FeCoPt5Ni3 (space group Cm) was studied in r²SCAN (remark: doubtful: it includes the strain energy of another functional's geometry), where its formation energy referenced to the C2/m phases of Co2Pt5Ni3 and Fe2Pt5Ni3 equals -0.046 meV atom⁻¹.